DFT results

We ran RPBE + dilute-defect thermodynamics on orthorhombic LuSi (lutetium silicide) (Cmcm, No. 63) (0.2 at.% Lu-rich) (remark: the same calculation in r2SCAN missed its lab check on diffusion in compounds; a lower path may exist) and found that its E_a^eff (V_Si, a axis, 300 °C), formation + migration is 4.05 eV, its apparent a-axis diffusion activation energy at 300 °C, Si antisite–vacancy complex mechanism, formation plus migration is 10.50 eV and its effective activation energy for divacancy-mediated diffusion along the a axis at 300 °C (formation + migration) is 4.75 eV. When Au replacing Al at the coherent twin interface with (111) twin plane in cubic Al (Fm-3m, No. 225) (relative to the bulk site) is calculated with RPBE on rescaled r²SCAN geometries (VASP) (remark: not checked against measurements), the E_site at d = 0.0 Å from the fault center (hexagonal layer) is -0.019 eV and the E_site at d = 2.3 Å from the fault center (cubic layer) is 0.050 eV. We ran HISS + transition-state theory with a kT/h prefactor on O-vacancy defect near the interface of an amorphous HfO2 film on amorphous InGaZnO4 (2.4 Å into the amorphous InGaZnO4 from interface 1, total charge +1, reaction: H in the O vacancy → the vacancy + H on a nearby anion) (remark: one path at one site in one model; not checked against measurements) and found that its base-10 logarithm of the zero-point-corrected forward rate in s⁻¹ at 125 °C is -5.0 and its base-10 logarithm of the zero-point-corrected forward rate in s⁻¹ at 400 °C is 2.5. When the gas-phase dissociative ionization e⁻ + BH2(NHMe) → BH(NHMe) + H⁺ + 2 e⁻ is calculated with CCSD(T)//ωB97X-D3(BJ) (remark: not checked against measurements), the thermochemical threshold at 0 K is 18.12 eV. We ran DFT-PBEsol on a 5-atom Ru cluster on the bare ZrN(100) surface (before reaction with the surface) (remark: the same calculation in r2SCAN+rVV10 missed its lab check) and found that its energy of the heaped or upright form less the flat-lying form is -1.34 eV. We ran PW6B95-D3(BJ)//ωB97X-D3(BJ) on Pt(CH3)2 + NH3 → PtH(CH3)2(NH2) (gas phase, oxidative addition) (remark: the same calculation in ωB97M-V missed its lab check on transition metals' reaction enthalpies; a species has a lower, rearranged form) and found that its ΔH_r(T = 298 K) is 27.3 kJ/mol. We ran r²SCAN+rVV10 on t-phase (P42/nmc) Hf0.5Zr0.5O2 with La and Ge dopants on 6.25% and 3.12% of the cation sites and compensating vacancies on 1.56% of the O sublattice (zero stress, one Zr15Hf14La2GeO63 special quasirandom structure (SQS)) (remark: not checked against measurements) and found that its bulk modulus (Voigt–Reuss–Hill average) is 200 GPa and its shear modulus (Voigt–Reuss–Hill average) is 66 GPa. We ran r²SCAN ΔSCF on r²SCAN+rVV10 geometries on an F atom (bonded to 2 Mo of the surface; F-surface Mo 2.09 to 2.12 Å; one of 2 alike) of reacted NF3 (split into N (on Mo) and 3 × F (on Mo)) on Mo(110)-(2×1)-O (θ = 1/2, 3-fold hollow sites) (surface concentration Γ = 0.89 nm⁻²) (remark: not checked against measurements; other products may be lower) and found that its F 1s core-level shift (CLS) from F bound to N in gas-phase NF3 after conversion to the vacuum scale by adding the adsorbate-free surface's work function is -5.91 eV, its F 1s initial-state shift vs. N-bound F in NF3(g), adsorbate-free surface work function added is -2.19 eV and its F 1s BE shift due to final-state effects, referenced to F bound to N in NF3 vapor (WF of the adsorbate-free surface added to the BE) is -3.72 eV. We ran DFT-r2SCAN on Pt substituting for Si (Pt(Si)) in tetragonal MoSi2 (molybdenum silicide) (I4/mmm, No. 139) and found that its net Bader charge of platinum is -1.36 e, its local magnetic moment on Pt is 0.0 Bohr magnetons, its defect relaxation volume is 6.3 Å^3, its shortest Pt-Si interatomic distance is 2.49 Å and its shortest Pt-Mo interatomic distance is 2.68 Å. We ran LAK on r²SCAN geometries on an O atom (bonded to 2 In and 1 Ga; to 2 In, 1 Ga and 1 Zn without the defect; 2.36 Å from the defect) at an O vacancy (charge 0; the missing O was bonded to 2 In and 1 Ga; nearest metals In at 1.7 Å, In at 1.9 Å, Ga at 2.3 Å, In at 3.3 Å and In at 3.7 Å) in amorphous mixed oxide of indium, gallium and zinc in the atomic proportions 3:1:2 (remark: such values missed their lab check; a learned potential made the glass; it may ionize in a larger cell) and found that its C_Q(¹⁷O) is -2.59 MHz. We ran DFT-r2SCAN on Cu substituting for N (Cu(N)) in hexagonal TaN (tantalum nitride) (P-6m2, No. 187) (remark: not checked against measurements; may not be converged with the cell's size) and found that its E_sol(Cu) vs. bulk Cu and N2 is 9.05 eV. When the gas-phase dissociation AsH2Me → AsH2 + CH3 is calculated with PBE0-D3(BJ)//ωB97X-D3(BJ) (remark: not checked against measurements), the bond strength (BDE, 0 K) is 2.62 eV. We ran PBE0-D3(BJ)/SMD//B3LYP-D4 on the aqueous cleavage of the Y-O bond of Y(OH)2(H2O)-OSi(OH)3 (a cluster model of a silicate of Y) by HF2⁻ (3 further explicit waters, etchant at 1 mol/L, a path on which the metal first binds the new group) (remark: this method missed its lab check; the change with temperature is unreliable; the metal has fewer neighbors than in many solids, so may react far more easily than its film; the metal may hold too few waters; ωB97M-V's barriers on metals are below measured ones; forms with a further bridge, which can be much lower, were left out) and found that its log10(k_Eyring/s⁻¹) per bond at 80 °C with 1 mol/L etchant is 7.2. When the etch step (*Ge)2(*SiH)GeH + HCl(g) → (*Ge)2GeHCl + *SiH2 (HCl breaking the Ge-Si dimer bond) on Si0.5Ge0.5(100)-(2×1) with one H per dimer atom (1.22 nm² supercell) is calculated with ωB97M-V//r²SCAN+rVV10 (remark: not checked against measurements; one random arrangement of the alloy), the E_ads of the reactant prior to reaction (more negative = stronger binding) is -0.16 eV and the E(product) − E(separated reactants) is -0.75 eV. We ran DD-r²SCAN on Re substituting for Si (Re(Si)) in 4H-SiC (k configuration on the Si sublattice, M(q = +2) = 1 μ_B, M(q = +1) = 2 μ_B) and found that its configuration coordinate displacement ΔQ for the +2/+1 transition is 0.58 amu^½ Å and its peak atomic displacement for the +2/+1 charge-state pair is 0.06 Å. When a Zn atom (bonded to 4 O; 3.58 Å from the defect) at an O vacancy holding one H (charge +1; as H on metal; the missing O was bonded to 1 In, 1 Ga and 1 Zn; nearest metals Ga at 1.8 Å, In at 2.0 Å, Zn at 2.8 Å, In at 3.4 Å and Zn at 3.7 Å) in amorphous mixed oxide of indium, gallium and zinc in the atomic proportions 5:1:6 is calculated with DFT-r2SCAN (remark: not checked against measurements; a learned potential made the glass; without the cell's charged background, about 0.2 eV higher per unit of positive charge; with the core hole its sign may differ), the initial-state Zn 1s binding energy relative to the average for zinc in the defect-free film is 0.21 eV and the change in the atom's initial-state Zn 1s binding energy on introducing the defect is 0.02 eV. We ran ωB97M-V/SMD//B3LYP-D4 on the aqueous cleavage of the Si-Cl bond of Si(OH)3-Cl by HF (3 further explicit waters, etchant at 1 mol/L, direct path with no adduct) (remark: this method missed its lab check) and found that its relative electronic energy of the pre-reactive complex (separated reactants set to zero) is -35.1 kJ/mol, its electronic energy of the transition state relative to the separated reactants (Si-F forms, Si-Cl breaks and 2 H transfers) is -3.6 kJ/mol and its ΔE_elec of the product complex vs. separated reactants is -94.7 kJ/mol. We ran DFT-r2SCAN on an In atom (neighbours O at 2.06, 2.19, 2.20 and 2.20 Å; nearest metal Zn at 3.00 Å; 2.22 Å from the defect) with the most spin in its sphere at an O vacancy (charge +1; the missing O was bonded to 1 In and 3 Zn; nearest metals Zn at 1.9 Å, Zn at 2.0 Å, In at 2.2 Å, Zn at 2.4 Å and Ga at 3.4 Å) in InGaZnO4 in the amorphous state (remark: not checked against measurements; a learned potential made the glass; it may ionize in a larger cell; this method's Ga and In couplings were 30 to 70% too small in two measured radicals; the isotropic part lacks core polarization; this form is never the stable one in HSE06) and found that its isotropic hyperfine constant A_iso of ¹¹⁵In is 4627 MHz, its smallest-magnitude principal value of the ¹¹⁵In hyperfine tensor is 4578 MHz, its A_mid(¹¹⁵In) (hyperfine principal value of intermediate magnitude) is 4580 MHz and its ¹¹⁵In hyperfine coupling tensor principal component (largest in magnitude) is 4721 MHz. We ran B2GP-PLYP-D3(BJ)//ωB97X-D3(BJ) on the gas-phase ion-pair formation e⁻ + nPrCOOH → CH3CH2CHC(O)OH⁺ (rearranged) + H⁻ + e⁻ (parent molecule: butyric acid) (remark: not checked against measurements) and found that its thermochemical threshold at 0 K is 10.03 eV. We ran harmonic transition-state theory on RPBE//rev-vdW-DF2 on the dissociation of adsorbed CH3C(C)CHC(C)CH3 into adsorbed CH3C(C)CHC(C)CH2 and H on Ru(0001) and found that its log₁₀ of the forward rate constant k_f (s⁻¹) at 200 °C is 1.3, its log₁₀ of the forward rate constant k_f (s⁻¹) at 300 °C is 3.3, its log₁₀ of the forward rate constant k_f (s⁻¹) at 400 °C is 4.8 and its base-10 logarithm of the per-site reverse rate constant in s⁻¹ at 300 °C and unit coverages is 5.6. We ran DD-PBE0 on HSE06 geometries on a vacancy on the O sublattice next to C substituting for O (V(O)–C(O)) in α-Al2O3 (charge +1, spin 1/2, about C1 symmetry, nucleus: O with 4 Al at 1.86 to 1.99 Å, 2.67 Å from the atom with the most spin) and found that its Fermi contact hyperfine coupling a_iso of ¹⁷O is -26.1 MHz, its anisotropic ¹⁷O hyperfine coupling constant b (A∥ = a + 2b) is -5.24 MHz, its ¹⁷O quadrupolar coupling constant C_Q is 2.20 MHz and its net unpaired spin inside the atomic Voronoi polyhedron is 0.034 electrons. When Ti(OMe)4 adsorbed on bare Ir(111) (intact molecule, surface coverage 0.98 nm^-2) is calculated with r²SCAN+rVV10, the sum of the net atomic Bader charges over the adsorbate is -0.07 e and the adsorbate-induced work function change is -1.41 eV. We ran r²SCAN-D4/SMD//B3LYP-D4 on the rupture of the silicon–chlorine bond in Si(OSiH3)2(OH)-Cl (a molecular model of SiO2 with residual chlorine) by the HF2⁻ ion in aqueous medium (reactants plus 3 explicit H2O, etchant conc. 1 M, direct non-adduct route) (remark: this method missed its lab check; the change with temperature is unreliable) and found that its log10(k_Eyring/s⁻¹) per bond at 80 °C with 1 mol/L etchant is 6.1. When the gas-phase reaction [PbMe2]2 → 2 PbMe2 is calculated with PBE0-D3(BJ) (remark: not checked against measurements), the ΔH_diss at 298 K is 61.3 kJ/mol and the ΔrS(298 K, 1 bar) is 162 J/(mol K). When the aqueous conversion of [Mn(C3H4N2)(OH)(H2O)4]⁺ (octahedral, sextet, ligand bound by 1 ring N, protonated at ring N) to [Mn(C3H4N2)(OH)(H2O)3]⁺ (trigonal bipyramidal, sextet, ligand bound by 1 ring N, protonated at ring N) (balanced by liquid water; ligand, in any protonation state: pyrazole) is calculated with PBE0-D3(BJ)/SMD//B3LYP-D4 with no outer waters (remark: not checked against measurements), the standard Gibbs energy change (ΔG°, 25 °C) is 0.9 kJ/mol. We ran optB88-vdW//rev-vdW-DF2 on dissociation of adsorbed Co(cyclo[CCHCHCHCH])(CO)2 into Co(CO)2* and cyclo[CCHCHCHCH]* on Co(0001) (remark: the same calculation in rev-vdW-DF2 missed its lab check) and found that its E_a from the adsorbed reactant is 0.85 eV. When the aqueous equilibrium [Zn(C3H2O4)(H2O)4] ⇌ [Zn(C3H2O4)(OH)(H2O)3]⁻ + H⁺ (ligand, in any protonation state: malonate) is calculated with ωB97M-V/SMD//B3LYP-D4 with no outer waters and a literature proton hydration energy (remark: this method missed its lab check; the method's mean absolute error on like measurements is 4.1 log units), the pKa value at 25 °C is 12.0 and the standard reaction free energy ΔG° at 25 °C is 68.7 kJ/mol. When the isolated neutral Ga–Pt diatomic system (lowest electronic state found, classical scattering, repulsive part of the potential, vs. center-of-mass energy) is calculated with scalar-relativistic PBE0 (remark: not checked against measurements), the diffusion cross section at 100 eV is 4.60 Å², the diffusion cross section at 300 eV is 3.00 Å², the diffusion cross section at 1000 eV is 1.70 Å² and the diffusion cross section at 3000 eV is 0.953 Å². When Mg on C's site in C (Fd-3m) (charge 0, spin 1, about C3v symmetry, nucleus: C with 4 C at 1.53 to 1.54 Å, 3.7 Å from the atom with the most spin, mean of 6 alike) is calculated with DD-PBE0 on HSE06 geometries, the isotropic ¹³C hyperfine coupling constant is 2.74 MHz, the ¹³C anisotropic hyperfine parameter b (A∥ = a + 2b) is 0.78 MHz and the net unpaired spin inside the atomic Voronoi polyhedron is 0.009 electrons. When scission of CHNH* into CNH* and H* on Si-terminated MnP-type RhSi(011) (cell axes ordered b < a < c) is calculated with harmonic transition-state theory on r²SCAN+rVV10//rev-vdW-DF2 (remark: the same calculation in rev-vdW-DF2 missed its lab check on barriers), the log₁₀ of the forward rate constant k_f (s⁻¹) at 200 °C is 0.1, the log₁₀ of the forward rate constant k_f (s⁻¹) at 300 °C is 2.4, the log₁₀ of the forward rate constant k_f (s⁻¹) at 400 °C is 4.0 and the base-10 logarithm of the per-site reverse rate constant in s⁻¹ at 300 °C and unit coverages is 8.1. When w-Zn0.67Mg0.33O with Na at 4.17% of the metal sites and charge-balancing vacancies at 2.08% of the O sites (zero external stress, single Zn30Mg16Na2O47 SQS cell, lowest-lying free (unconstrained) switching path found, 48-f.u. cell) is calculated with r²SCAN+rVV10, the volume per cation at the transition state is 22.89 Å^3, the c/a ratio at the transition state is 1.353 and the theoretical electronic band gap (at the transition state) is 1.87 eV. When the etch reaction MgF2(s) + 2 H2(g) → MgH2(g) + 2 HF(g) of bulk MgF2 crystal (P42/mnm) is calculated with HSE06-D3(BJ)//r²SCAN+rVV10 (remark: only r2SCAN+rVV10 has a lab check's verdict), the overall ΔE per removed atom is 7.39 eV.